Task: estimate the DFT (PBE) result for CoPtCu in P3m1.
Answer: near-Fermi-level density of states (DOS, window half-width ≈ 0.2 eV) 0.902 states/eV per atom, mean Fermi velocity ⟨vF⟩ 3.763 10⁵ m/s, spin polarization around the Fermi energy -62.62 % and highest spin magnetic moment among all atomic sites 1.837 Bohr magnetons